{"compound": "clean GaN(0001)-(2×2) with Ga adatoms", "system": "reaction Al(CH3)3(g) → Al(CH3)2* + CH3* (dissociative adsorption; Al(CH3)2 goes to the Ga rest atom and CH3 to the Ga adatom) at an adatom and the nearest rest atom (bare Ga and bare Ga), periodic surface cell, 1.05 nm²", "method": "r2SCAN+rVV10", "Al-Ga distance in the product between the atoms that were meant to bond [Å]": 3.00}